Calculated properties

wurtzite GaN with Mg on 4.17% of the cation sites and Hf on 4.17% of the cation sites, stress-free, one quasi-random Ga44Mg2Hf2N48 cell, uniform polarization reversal through the layered hexagonal structure by r2SCAN+rVV10 (remark: not checked against measurements) → switching barrier 416.8 meV per formula unit, energy of the reversed state relative to the start, with the dopants left in place 0.9 meV per formula unit, spontaneous polarization (half the charge switched along c) 131.2 μC/cm²
gaseous Mg(O2CH), name: (formato)magnesium by PBE0-D3(BJ)//ωB97X-D3(BJ) (remark: not checked against measurements) → vertical ionization energy 7.21 eV, adiabatic ionization energy 7.08 eV, vertical electron affinity 0.82 eV, adiabatic electron affinity 0.99 eV, anion vertical detachment energy 1.16 eV
a-Si₃N₄ with 4.3 NH₂/nm² and 4.3 NH/nm², reaction N-H* + SiH(NMe2)3 → N-Si(NMe2)3* + H2 (SiH(NMe2)3 = tris(dimethylamino)silane), 1.16 nm² supercell, gas pressure 10 Pa by transition-state theory on HSE06-D3(BJ)//r2SCAN+rVV10 (remark: r2SCAN+rVV10 missed its lab check on sticking probabilities; its edge-sharing tetrahedra may be unusually reactive; one patch of a glass that a learned potential made; the adsorbed and transition states count from slightly different forms of the surface; the slab has a lower form; with estimated vibrations) → log10 of the net rate per site in s⁻¹, ignoring competing reactions (150 °C) -13.8, log10 of the net rate per site in s⁻¹, ignoring competing reactions (250 °C) -11.7, log10 of the net rate per site in s⁻¹, ignoring competing reactions (350 °C) -10.2, log10 of the net rate per site in s⁻¹, ignoring competing reactions (450 °C) -9.1
binding of the C₆H₄N₃⁻ anion to [Sn(H₂O)₅]²⁺ yielding [Sn(C₆H₅N₃)(OH)(H₂O)₂]⁺ + 2 H₂O in water, ligand, in any protonation state: benzotriazole by ωB97M-V/C-PCM//B3LYP-D4 with no outer waters (remark: the same calculation in ωB97M-V/SMD missed its lab check) → log10 of the binding constant at 25 °C 14.7
amorphous InGaZnO₄ surface with OH at an areal density of 6.9 nm⁻², C atom (bonded to H, O and 2 C) of intact adsorbed AlMe2(OiPr), adsorption density 0.86 nm⁻² by r2SCAN+rVV10 (remark: one small patch, and a learned potential made the glass; the surface is metastable, as it has a lower form; a bond of the surface opens) → bond length C-H 1.10 Å, bond length C-O 1.45 Å, shortest bond length C-C 1.51 Å, longest bond length C-C 1.52 Å, height above the adsorbate-free surface's top heavy atom 1.6 Å
TiBe₁₂ (I4/mmm), relaxed using the r2SCAN functional by r2SCAN + Boltzmann transport with a constant relaxation time (remark: this method missed its lab check on Hall coefficients for a constant mean free path; so anisotropic that a polycrystal's value can lie far from the mean) → ordinary weak-field Hall coefficient at 295 K (negative if electron-like) (field along a) 1.91 ×10⁻¹⁰ m³/C, ordinary weak-field Hall coefficient at 295 K (negative if electron-like) (field along c) 6.30 ×10⁻¹⁰ m³/C, ordinary weak-field Hall coefficient at 295 K (negative if electron-like) (averaged over directions) 3.37 ×10⁻¹⁰ m³/C
hydroxylated α-Al2O3(0001), with 15.3 bridging OH per nm², reaction OH* + aniline → NHPh* + H2O (surface group's replacement), 1.37 nm² cell by transition-state theory on rev-vdW-DF2//r2SCAN+rVV10 (remark: not checked against measurements; a higher saddle may lie on the way; a lower path may exist; the product isn't quite the equation's; the products lie above the transition state) → log10 of the rate constant of crossing the barrier in s⁻¹ (from the adsorbed state, 100 °C) -20.3, log10 of the rate constant of crossing the barrier in s⁻¹ (from the adsorbed state, 200 °C) -13.2, log10 of the rate constant of crossing the barrier in s⁻¹ (from the adsorbed state, 300 °C) -8.6, log10 of the rate constant of crossing the barrier in s⁻¹ (from the adsorbed state, 400 °C) -5.3
gaseous HfF4(thf), name: tetrafluoro(tetrahydrofuran)hafnium by B2GP-PLYP-D3(BJ)//ωB97X-D3(BJ) (remark: not checked against measurements; the ion is at best metastable) → anion vertical detachment energy 1.71 eV
clean (110) surface of tungsten, reaction [S]* + HfCpCl3 → Cl* + [S]Hf(C5H5)Cl2* (HfCpCl3 = trichloro(cyclopentadienyl)hafnium) at a full inhibitor layer of butanethiol (bound by BuSH → C4H9* + S* + ½ H2; 2.7 per nm²), surface cell area 1.48 nm² by r2SCAN+rVV10 (remark: an unconfirmed saddle) → Bader charge of the reacting W atom at the transition state 0.26 e, Bader charge of the reacting S atom at the transition state -1.03 e, Bader charge of the reacting Hf atom at the transition state 2.29 e, Bader charge of the reacting Cl atom at the transition state -0.67 e
P42/nmc-phase Hf₀.₅Zr₀.₅O₂ whose cation sites are 6.25% Ca and whose O sites are 3.12% vacant, the vacancies compensating the dopant, cell and ions relaxed to zero stress, single Hf₁₅Zr₁₅Ca₂O₆₂ SQS cell by DFT (PBEsol) (remark: the same calculation in r2SCAN+rVV10 missed its lab check; the tetragonal cell is distorted, and is tetragonal only on average) → mean static permittivity (at fixed strain) 40.0, lowest principal static permittivity (at fixed strain) 27.1, middle principal static permittivity (at fixed strain) 34.4, highest principal static permittivity (at fixed strain) 58.6
one Ru adatom on 0.25 ML Cl/Rh(111) by r2SCAN+rVV10 (remark: not checked against measurements; the adatom is metastable, as it's lower once it enters or rearranges the surface; it may sink or react before it hops; functionals disagree on its spin; the slab's magnetism may be an artefact; the added element's arrangement is assumed) → hopping diffusion barrier in the easiest direction 0.446 eV
CH₃CH(CH₃)NC(CH₃)NC(CH₃)CH₃(ads) on Cu(111) by r2SCAN+rVV10//rev-vdW-DF2 (remark: the same calculation in rev-vdW-DF2 missed its lab check on binding energies) → harmonic free energy of adsorption at 10 Pa (200 °C) 0.01 eV, harmonic free energy of adsorption at 10 Pa (300 °C) 0.33 eV, harmonic free energy of adsorption at 10 Pa (400 °C) 0.64 eV
LiRhGa₂ (Fm3̄m), relaxed using the r2SCAN functional by r2SCAN + SOC + Boltzmann transport with a constant relaxation time (remark: the same calculation in r2SCAN missed its lab check on Hall coefficients for a constant mean free path) → ordinary weak-field Hall coefficient at 295 K (negative if electron-like) 0.976 ×10⁻¹⁰ m³/C
monoclinic ZrO₂, defect pair of germanium replacing zirconium and fluorine replacing oxygen, charge +1, on the O site with 3 Zr at 2.05 to 2.16 Å, atom: Ge with 5 O at 1.83 to 1.93 Å and 1 F at 2.39 Å, part of the defect by r2SCAN ΔSCF (remark: such values missed their lab check) → core-level Ge 2p binding-energy shift (relative to Ge on Zr's site at charge 0) 0.43 eV, initial-state part of the Ge 2p shift (relative to Ge on Zr's site at charge 0) 0.40 eV, final-state (screening) part of the Ge 2p shift (relative to Ge on Zr's site at charge 0) 0.03 eV
α-AlF₃(011̄2) with a single AlF₃ ad-unit, reaction Al* + 3 F* + CO(g) → AlF3(CO)(g) at the added Al atom (originally bonded to 5 F), 1.92 nm² supercell by HSE06-D3(BJ)//r2SCAN+rVV10 (remark: not checked against measurements) → overall reaction energy per atom removed 2.50 eV
the reaction Al(CH3)* + H* → Al* + CH4* on Al/Ir-terminated IrAl(110) by r2SCAN+rVV10//rev-vdW-DF2 (remark: the same calculation in rev-vdW-DF2 missed its lab check) → activation barrier from the separately adsorbed reactants 2.04 eV